At the DFT (r2SCAN) level, an O atom (bonded to 1 In, 1 Ga and 1 Zn; 2.65 Å from the defect) at interstitial H (charge -1; as H on metal; nearest metals Zn at 1.6 Å, Ga at 1.8 Å, In at 3.0 Å, In at 3.2 Å and Zn at 3.3 Å) in amorphous In-Ga-Zn oxide (In:Ga:Zn = 2:1:1) (remark: such values missed their lab check; a learned potential made the glass; usually not the lowest form at this charge) shows a quadrupole coupling C_Q of ¹⁷O of 5.10 MHz and a field-gradient asymmetry η of 0.73.

According to LAK + Boltzmann transport with a constant relaxation time, LaRu₂As₂ (I4/mmm) (r2SCAN lattice parameters and atomic positions) (remark: the same calculation in r2SCAN missed its lab check on Hall coefficients for a constant mean free path; so anisotropic that a polycrystal's value can lie far from the mean) has an ordinary weak-field Hall coefficient at 295 K (negative if electron-like) (field along a) of 2.57 ×10⁻¹⁰ m³/C, an ordinary weak-field Hall coefficient at 295 K (negative if electron-like) (field along c) of -4.50 ×10⁻¹⁰ m³/C and an ordinary weak-field Hall coefficient at 295 K (negative if electron-like) (averaged over directions) of 0.215 ×10⁻¹⁰ m³/C.

At the RPBE ΔSCF on r²SCAN+rVV10 geometries level, a Cl atom (in Cl3Ti; bonded to Ti; accepting an H bond from N; Cl-Ti 2.31 Å; one of 2 alike) of the adsorbed product of the step N-H* + TiCl4 → N-TiCl3* + HCl on TiN(111), with a full layer of NH in the places of the next N (coverage 1.08 per nm²) (remark: its lab check passed, but had no case like this; an idealized termination; the product may have lower forms) shows a core-level Cl 2p3/2 binding energy (from the Fermi level, calibrated to one measured line) of 197.89 eV.

According to PBEsol on HSE06 geometries, Y(Si) in beta-Si₃N₄ (charge -2, spin 1/2, about Cs symmetry, nucleus: Y with 5 N at 2.11 to 2.75 Å, part of the defect and with the most spin) (remark: this charge is never the stable one) has a net spin on the atom (in its Voronoi cell) of 0.217 electrons.

According to rev-vdW-DF2, an ordered monolayer of the alkyne C20H38 (R-C≡CH → RCC* + ½ H2, R = octadecyl) on bare W(110) surface (3.54 molecules per square nanometre, with 1 in the computational cell) (remark: this kind of calculation missed its lab check) has a monolayer thickness (from the uncoated surface's top atom to the molecules', not counting H) of 16.6 Å.

According to r²SCAN+rVV10, a free-standing ZrO₂ slab (parent phase: monoclinic P21/c, orientation: (1̄01), cation layers: 8) (with 3 adsorbed H₂O per face in a 35 Å² surface unit cell) (remark: not checked against measurements) has a spacing between cation layers 1 and 2 (counted from the surface, mean of both faces) of 2.053 Å, a spacing between cation layers 2 and 3 (counted from the surface, mean of both faces) of 2.002 Å, a spacing between cation layers 3 and 4 (counted from the surface, mean of both faces) of 1.990 Å and a spacing between cation layers 4 and 5 (counted from the surface, mean of both faces) of 2.002 Å.

At the B3LYP-D4/C-PCM with no outer waters level, [Ce(NH₂OH)(H₂O)₇]³⁺(aq) (dodecahedral, doublet, ligand bound by 1 O on N, protonated at amine N; ligand, in any protonation state: hydroxylamine) shows a highest harmonic wavenumber of 3839 cm-1.

At the RPBE level, a Ga dangling bond with two Sb and one O back-bond near the Al₂O₃/Ga-terminated GaSb(001) interface (0.2 Å into the GaSb from interface 1, the upper cation-terminated (001) face of GaSb against Al2O3, total charge 0, reaction: Ga• + H2 → Ga-H + H) (remark: one path at one site in one model; the released atom ends up bonded, not free; not checked against measurements) shows an energy of the initial state relative to the neutral dangling bond alone and H2 in the gas of 0.55 eV, an energy of the transition state relative to the neutral dangling bond alone and H2 in the gas of 1.81 eV and a reaction energy from separated reactants to separated products of 2.01 eV.

According to transition-state theory on r²SCAN-D4//PBE0-D3(BJ), the gas-phase reaction Si(nPr)F3 → SiHF3 + propene (remark: not checked against measurements) has a log10 of the high-pressure rate constant in s⁻¹ (200 °C) of -21.3, a log10 of the high-pressure rate constant in s⁻¹ (300 °C) of -15.3 and a log10 of the high-pressure rate constant in s⁻¹ (400 °C) of -11.0.

According to DFT (LDA), wurtzite-structure AlN with 6.25% anion-site occupancy by oxygen and 2.08% charge-compensating metal-site vacancies (epitaxial (0001) film, in-plane biaxial strain of +1%, Al₄₇N₄₅O₃ supercell) (remark: the same calculation in r2SCAN+rVV10 missed its lab check) has an optical permittivity perpendicular to c of 4.37 and an optical permittivity along c of 4.55.

At the a mean-field microkinetic model on rev-vdW-DF2 (worse than guessing on published processes) level, thermal ALD of Al3Sc on Al/Sc-terminated Al3Sc(111) from Sc(N(CH3)2)3, then AlH3(N(CH3)3) (doses: 10 Pa for 2 s then 100 Pa for 10 s, with 5 s purges) (remark: this model missed its lab check; growth from the precursor alone may be false; the model has no sink for the precursor's carbon, so any that stays limits growth; saturation is unsure, as dense layers rebuild the surface; the cycles deposit an excess of the co-reactant's metal, with solid AlN favoured) shows a net Al growth per cycle (300 °C) of 12 atoms/nm² and a net Sc growth per cycle (300 °C) of 0.00 atoms/nm².

At the DFT-PBEsol level, RP-phase Sr₅Ti₄O₁₃ ((001) film at +3% biaxial strain, space group Cmc21, the ideal Ruddlesden-Popper cell's axes a ≤ b) (remark: the same calculation in PBEsol on the r2SCAN+rVV10 structure missed its lab check) shows an optical permittivity along a of 5.26, an optical permittivity along b of 5.26 and an optical permittivity along c of 5.44.

According to LAK on r²SCAN geometries, an O atom (bonded to 2 Ga and 1 Zn; 3.15 Å from the defect) at an O vacancy holding one H (charge +1; as H on metal; the missing O was bonded to 1 In, 2 Ga and 1 Zn; nearest metals Ga at 1.7 Å, In at 2.5 Å, Ga at 2.6 Å, Zn at 2.7 Å and Ga at 3.4 Å) in amorphous InGaZnO4 of low density (5.53 g/cm³) (remark: such values missed their lab check; a learned potential made the glass) has a quadrupole coupling C_Q of ¹⁷O of 4.78 MHz.

According to ωB97M-V//ωB97X-D3(BJ), the AsO₂⁺ + Br + 2e⁻ channel in electron ionization of gaseous AsO₂Br (remark: not checked against measurements) has a thermochemical threshold energy at 0 K of 12.46 eV.

At the ωB97M-V/C-PCM//B3LYP-D4 level, the HF₂⁻-induced splitting of the Si–N bond of the water-solvated silicon nitride cluster Si(NHSiH₃)(NH₂)₂-NH₂ (3 extra explicit H2O, [etchant] = 1 M, associative pathway) (remark: this method missed its lab check; ωB97M-V's Si-N barriers are far below those from measured etch rates) shows a Gibbs energy barrier at 25 °C (largest rise from the reactants or any minimum reached first) of 47.4 kJ/mol and a log10 of the Eyring rate per bond in s⁻¹ (25 °C, 1 mol/L of etchant) of 4.5.

At the DD-r²SCAN level, Cu(Ge) in Ge-I (spin-polarized, total moment 1 μB at charge state -2 and 0 μB at charge state -3) (remark: from an extrapolated curve; such barriers missed their lab check, and real ones can be far lower) shows a classical capture barrier from the configuration-coordinate curves (hole capture at charge -3) of 1.72 eV.

According to ωB97M-V//ωB97X-D3(BJ), the gas-phase dissociative electron attachment e⁻ + Rh(CO)(N2) → Rh(N2)⁻ + CO (remark: not checked against measurements; unsure, as CCSD(T) disagrees) has a thermochemical threshold energy at 0 K of 1.45 eV.

According to HSE06 on r²SCAN geometries, the recoil ejection of SiCl3 from the surface of (100) silicon substrate, originally bare with buckled dimers in a p(2×2) pattern, that has taken up 6.8 × 10¹⁴ HCl/cm² (surface-normal impulse toward the vacuum on all of SiCl₃, linked to the slab by 1 Si–Si bond, its Si located 1.03 Å below the uppermost atom, 1.18 nm² cell at 0 K) (remark: the same calculation in r2SCAN missed its lab check on differences between elements' cohesive energies) has a frozen-atom removal energy (to take neutral SiCl3 far away with every atom frozen) of 2.83 eV.

According to rev-vdW-DF2, CHNH adsorbed on an aluminum-terminated γ-TiAl(110) slab has a C-N bond length within the adsorbate of 1.41 Å and a N-H bond length within the adsorbate of 1.02 Å.

At the binary-encounter-Bethe (BEB) theory on Hartree-Fock orbitals with an ωB97M-V threshold level, gaseous CdH (name: cadmium monohydride) (remark: not checked against measurements) shows a total electron-impact ionization cross section at 50 eV of 5.02 Å², a total electron-impact ionization cross section at 70 eV of 5.12 Å², a total electron-impact ionization cross section at 100 eV of 4.91 Å², a total electron-impact ionization cross section at 200 eV of 3.99 Å², a total electron-impact ionization cross section at 500 eV of 2.47 Å² and a total electron-impact ionization cross section at 1000 eV of 1.55 Å².

At the RPBE + transition-state theory with a kT/h prefactor level, the Si_3≡Si• defect near the interface of SiO₂ on Si-strained Si₀.₇₅Ge₀.₂₅(001) (0.8 Å into the Si0.75Ge0.25 from interface 2, total charge 0, reaction: Si• + H2O → Si-OH + H) (remark: one path at one site in one model; the bonds that change differ from those named; the released atom ends up bonded, not free; the reactants have a lower arrangement; not checked against measurements) shows a log10 of the zero-point-corrected forward rate per second (at 125 °C) of 4.0 and a log10 of the zero-point-corrected forward rate per second (at 400 °C) of 7.9.

According to r²SCAN+rVV10, AlN in the flat-layer P6_3/mmc-type hexagonal structure (planarity imposed), with Be on 16.7% and Hf on 16.7% of cation sites (cell and ions relaxed to zero stress, single Al₃₂Be₈Hf₈N₄₈ SQS cell) has an effective coordination number of Al of 4.3, a mean bond length of Al of 1.936 Å, an effective coordination number of Be of 3.1, a mean bond length of Be of 1.806 Å, an effective coordination number of Hf of 4.7 and a mean bond length of Hf of 2.070 Å.

According to r²SCAN+rVV10, an antiparallel SnSe₂ bilayer at the midpoint of the sliding path from AbC AcB to AbC BaC (stacking listed bottom to top, anions in uppercase, symmetric dual-gate doping, electronic temperature 300 K, fixed atomic positions) (remark: not checked against measurements) has an electronic free energy relative to AbC AcB stacking with 3×10¹³ holes per cm² of 19.64 meV per unit cell, an electronic free energy relative to AbC AcB stacking with 1×10¹³ holes per cm² of 19.69 meV per unit cell, an electronic free energy relative to AbC AcB stacking with 0.3×10¹³ holes per cm² of 19.64 meV per unit cell, an electronic free energy relative to AbC AcB stacking with no carriers of 19.60 meV per unit cell, an electronic free energy relative to AbC AcB stacking with 0.3×10¹³ electrons per cm² of 19.25 meV per unit cell and an electronic free energy relative to AbC AcB stacking with 1×10¹³ electrons per cm² of 18.55 meV per unit cell.

According to PBEsol (partly with r²SCAN force constants) + T-matrix and Boltzmann transport, Sr(Ga) in cubic GaAs (charge state -1, off-center Sr, free-carrier scattering neglected, defect concentration 1×10²⁰ cm⁻³) (remark: the same calculation in r2SCAN missed its lab check on dopants that give free carriers; the defect's scattering is probably a little low; from a small supercell, whose images affect the defect strongly; rough, as an atom is too loosely held to be harmonic) has a reduction of the lattice thermal conductivity at 300 K of 63 % and an added thermal resistivity at 300 K of 47 m K/kW.